First-principles data

Task: estimate the r2SCAN meta-GGA result for an O atom (neighbours Ga at 1.89 Å (which has 5 O), Ga at 1.91 Å (3 O), Ga at 2.03 Å (5 O), Zn at 2.38 Å (5 O); 2.5 Å from the defect) at an O vacancy with two H 2.3 and 2.4 Å away (charge +1; as H2; the missing O was bonded to 3 Ga; the metals nearest to the vacant site are Ga at 1.7 Å, Ga at 2.6 Å, Ga at 2.8 Å, Ga at 2.9 Å and Ga at 3.4 Å) in amorphous Ga-Zn-O with Ga:Zn = 5:1 (remark: a learned potential made the glass; this form is never the stable one in HSE06).
Answer: local s spin magnetization inside the PAW sphere 0.007 electrons and p component of the local spin magnetization in the PAW sphere 0.049 electrons

Task: estimate the r2SCAN meta-GGA result for an O atom (neighbours Ga at 1.85 Å (which has 4 O), Zn at 1.91 Å (3 O), Ga at 1.92 Å (3 O); 3.11 Å from the defect) at an O vacancy with two H 3.0 Å away (charge +1; as H2; the missing O was bonded to 1 Ga and 2 Zn; the metals nearest to the vacant site are Ga at 1.8 Å, Zn at 2.6 Å, Zn at 2.8 Å, In at 3.1 Å and Ga at 3.7 Å) in amorphous InGaZnO4 of low density (4.75 g/cm³) (remark: a learned potential made the glass; the structure isn't a minimum in HSE06; this form is never the stable one in HSE06).
Answer: local s spin magnetization inside the PAW sphere 0.011 electrons and p component of the local spin magnetization in the PAW sphere 0.065 electrons

Q: What does r2SCAN meta-GGA give for a Zn atom (neighbours O at 1.86, 1.88 and 1.91 Å; nearest metal Ga at 3.10 Å; 2.3 Å from the defect) at an O vacancy (charge +1; the missing O was bonded to 2 Ga and 1 Zn; nearest metals Ga at 1.7 Å, Zn at 2.3 Å, Ga at 3.1 Å, Ga at 3.3 Å and Ga at 3.4 Å) in amorphous Ga-Zn-O with Ga:Zn = 2:1 (remark: a learned potential made the glass; it may ionize in a larger cell; this form is never the stable one in HSE06)?
A: The local s spin magnetization inside the PAW sphere is 0.003 electrons, the p component of the local spin magnetization in the PAW sphere is 0.004 electrons and the net spin of d character in the atom's projector augmented-wave sphere is 0.006 electrons.

Task: estimate the HSE06 on r2SCAN geometries result for an O atom (neighbours Ga at 1.88 Å (which has 4 O), Ga at 1.91 Å (4 O), In at 2.19 Å (4 O); 2.44 Å from the defect) at an O vacancy holding one H (charge 0; as H on metal; the missing O was bonded to 3 In; nearest metals In at 2.1 Å, In at 2.2 Å, In at 2.3 Å, Ga at 3.0 Å and Zn at 3.4 Å) in a-In–Ga–Zn–O with cation ratio In:Ga:Zn = 4:2:3 (remark: a learned potential made the glass; it may ionize in a larger cell; this form is never the stable one in HSE06).
Answer: local s spin magnetization inside the PAW sphere 0.012 electrons and p component of the local spin magnetization in the PAW sphere 0.050 electrons

Q: What does LAK on r2SCAN geometries give for an O atom (neighbours Ga at 1.86 Å (which has 4 O), Ga at 1.87 Å (3 O), Zn at 1.96 Å (5 O); 3.31 Å from the defect) at an O vacancy holding one H (charge 0; as H on metal; the missing O was bonded to 1 In, 1 Ga and 1 Zn; nearest metals Ga at 2.1 Å, Zn at 2.2 Å, In at 2.2 Å, Zn at 3.3 Å and Zn at 3.5 Å) in amorphous In-Ga-Zn oxide (In:Ga:Zn = 1:3:6) (remark: a learned potential made the glass; it may ionize in a larger cell; this form is never the stable one in HSE06)?
A: The local s spin magnetization inside the PAW sphere is 0.009 electrons and the p component of the local spin magnetization in the PAW sphere is 0.045 electrons.

Task: estimate the HSE06 on r2SCAN geometries result for an H atom (neighbours Ga at 1.53 Å (which has 3 O); nearest O at 2.33 and 2.36 Å) at an O vacancy holding one H (charge 0; as H on metal; the missing O was bonded to 2 In and 2 Ga; nearest metals Ga at 2.0 Å, In at 2.1 Å, Ga at 2.2 Å, In at 2.2 Å and Zn at 3.4 Å) in a-In–Ga–Zn–O with cation ratio In:Ga:Zn = 2:3:1 (remark: a learned potential made the glass; it may ionize in a larger cell; this form is never the stable one in HSE06).
Answer: local s spin magnetization inside the PAW sphere 0.015 electrons

Task: estimate the HSE06 on r2SCAN geometries result for a Ga atom (neighbours O at 1.84, 1.86, 1.87 and 1.87 Å; nearest metal Ga at 2.89 Å; 6.69 Å from the defect) at an O vacancy holding one H (charge 0; as H on metal; the missing O was bonded to 3 Ga; nearest metals Ga at 2.0 Å, Ga at 2.1 Å, Ga at 2.1 Å, Ga at 3.0 Å and Ga at 3.2 Å) in non-crystalline Ga₂O₃ (remark: a learned potential made the glass; this form is never the stable one in HSE06).
Answer: local s spin magnetization inside the PAW sphere 0.003 electrons, p component of the local spin magnetization in the PAW sphere 0.003 electrons and net spin of d character in the atom's projector augmented-wave sphere 0.001 electrons

Q: What does HSE06 on r2SCAN geometries give for a Ga atom (neighbours O at 1.82, 1.82, 1.86 and 1.91 Å; nearest metal Zn at 3.08 Å; 4.43 Å from the defect) at an O vacancy (charge +1; the missing O was bonded to 2 Ga and 1 Zn; nearest metals Ga at 1.6 Å, Ga at 2.0 Å, Zn at 2.4 Å, Zn at 3.1 Å and Zn at 3.2 Å) in amorphous Ga-Zn-O with Ga:Zn = 1:1 (remark: a learned potential made the glass; this form is never the stable one in HSE06)?
A: The local s spin magnetization inside the PAW sphere is 0.002 electrons, the p component of the local spin magnetization in the PAW sphere is 0.003 electrons and the net spin of d character in the atom's projector augmented-wave sphere is 0.001 electrons.